Computed values

| Crystal | Symmetry | System | Theory | Remark | Result |
|---|---|---|---|---|---|
| CrSnO2 | P63/mmc | Sb substituting for Sn, 1 in 8 | DFT-HSE06 | - | electronic DOS in a window of about ±0.4 eV centered on the Fermi energy 0.092 states/eV per atom; spin polarisation of the electronic states near the Fermi level -0.67 %; total magnetic moment per cell 23.75 μ_B; largest single-site spin moment (m_max) 2.670 μ_B |
| Mg₄Pt₅Sn₆ | Cm, no. 8 | neutral vacant magnesium site (site 4 of 4), supercell of 45 atoms | DFT-PBEsol | - | electronic DOS in a window of about ±0.4 eV centered on the Fermi energy 0.416 states/eV per atom |
| Co₃NiCu₃ | Fmm2, no. 42 | - | N12 | - | electronic DOS in a window of about ±0.4 eV centered on the Fermi energy 0.948 states/eV per atom; spin polarisation of the electronic states near the Fermi level -56.87 %; largest single-site spin moment (m_max) 1.510 μ_B |
| Ta₂NbWS₈ | P3m1, no. 156 | substitutional selenium impurity at the sulfur site (site 4 of 8), substitution level 1/32 | optB88-vdW | doubtful: the cells may differ in a second way, such as a distortion that only some of them made, so their differences needn't come from the stated change | electronic DOS in a window of about ±0.4 eV centered on the Fermi energy 0.495 states/eV per atom |
| Au₇Zn | Fm3̄m, no. 225 | substitutional silver impurity at the zinc site, substitution level 1/4 | WC | - | electronic DOS in a window of about ±0.4 eV centered on the Fermi energy 0.299 states/eV per atom |
| Zr2IrCo3 | R-3m | neutral Co vacancy, 24-atom cell | EV93 | - | electronic DOS in a window of about ±0.4 eV centered on the Fermi energy 1.241 states/eV per atom |
| Pt₃RhAl₄ | Im3̄m, no. 229 | - | DFT-PBEsol | - | electronic DOS in a window of about ±0.4 eV centered on the Fermi energy 0.452 states/eV per atom; highest zone-center phonon frequency of the computed cell 299.7 cm-1 |
| Zr₄GaN₃ | P6₃/mmc, no. 194 | - | DFT-PBEsol | - | electronic DOS in a window of about ±0.4 eV centered on the Fermi energy 0.265 states/eV per atom |
| TaCr2 | Fd-3m | Cd substituting for Cr, 1 in 16 | DFT-r2SCAN | - | electronic DOS in a window of about ±0.4 eV centered on the Fermi energy 0.809 states/eV per atom |
| Al | P31m, no. 157 | lead at a substitutional site (site 1 of 4), substitution level 1/54 | HSE12s+SOC | doubtful | electronic DOS in a window of about ±0.4 eV centered on the Fermi energy 0.404 states/eV per atom |
| VPt₁₂Pd₃ | P4/mmm, no. 123 | substitutional iron impurity at the platinum site (site 2 of 5), doped with 4.17% iron | DFT-PBEsol | doubtful | electronic DOS in a window of about ±0.4 eV centered on the Fermi energy 1.267 states/eV per atom |
| TaSn₂S₄Se₂ | P3̄m1, no. 164 | substitutional lead impurity at the tin site, substitution level 1/8 | r2SCAN+D3(BJ) | - | electronic DOS in a window of about ±0.4 eV centered on the Fermi energy 0.257 states/eV per atom |
| IrAl₃ | P6₃/mmc, no. 194 | substitutional palladium impurity at the iridium site, doped with 5.56% palladium | DFT-PBEsol | - | electronic DOS in a window of about ±0.4 eV centered on the Fermi energy 0.232 states/eV per atom |
| La₂Ru₃CoGa₄ | C222, no. 21 | substitutional copper impurity at the ruthenium site (site 2 of 3), substitution level 1/9 | DFT-PBEsol | doubtful: the average over energy may be far from the value at the Fermi level itself, and can even change the other way | electronic DOS in a window of about ±0.4 eV centered on the Fermi energy 0.617 states/eV per atom |
| YbNi2B2C | I4/mmm | Fe substituting for Ni, 10% Fe | r2SCAN+SOC | doubtful: the average over energy may be far from the value at the Fermi level itself, and can even change the other way | electronic DOS in a window of about ±0.4 eV centered on the Fermi energy 1.553 states/eV per atom |
| La₅AgPb₃ | P6₃/mcm, no. 193 | - | DFT-PBEsol | - | electronic DOS in a window of about ±0.4 eV centered on the Fermi energy 1.034 states/eV per atom; G_Hill 23.24 GPa; E_VRH 60.50 GPa; elastic tensor component C11 95.69 GPa; elastic tensor component C12 46.89 GPa; elastic tensor component C13 31.35 GPa |
| Ba₄As | Pm3̄m, no. 221 | substitutional germanium impurity at the arsenic site, doped with 12.5% germanium | r2SCAN+rVV10 | - | electronic DOS in a window of about ±0.4 eV centered on the Fermi energy 1.017 states/eV per atom |
| Ta₄Ru₃RhGa₂Al₂ | Imm2, no. 44 | - | DFT-HSE06 | - | electronic DOS in a window of about ±0.4 eV centered on the Fermi energy 0.361 states/eV per atom |
| RhSn₂ | I4/mcm, no. 140 | substitutional gallium impurity at the tin site, substitution level 1/16 | DFT-PBEsol | - | electronic DOS in a window of about ±0.4 eV centered on the Fermi energy 0.392 states/eV per atom |
| BaCaMg | I4mm, no. 107 | substitutional silver impurity at the magnesium site, substitution level 1/9 | r2SCAN+SOC | - | electronic DOS in a window of about ±0.4 eV centered on the Fermi energy 1.015 states/eV per atom |
| La3Au8In3 | P-1 | neutral Au vacancy (5-fold site), 28-atom cell | v2-sregTM | - | electronic DOS in a window of about ±0.4 eV centered on the Fermi energy 0.555 states/eV per atom |
| MgScZn₃ | P2₁/m, no. 11 | neutral vacant zinc site (3-fold site), supercell of 40 atoms | DFT-HSE06 | - | electronic DOS in a window of about ±0.4 eV centered on the Fermi energy 0.407 states/eV per atom |
| PtPdAgAl | P4mm, no. 99 | - | r2SCAN+SOC | - | electronic DOS in a window of about ±0.4 eV centered on the Fermi energy 0.257 states/eV per atom |
| 2H-NbSe₂ | P6₃/mmc, no. 194 | substitutional magnesium impurity at the niobium site, substitution level 1/8 | DFT-r2SCAN | - | electronic DOS in a window of about ±0.4 eV centered on the Fermi energy 0.572 states/eV per atom |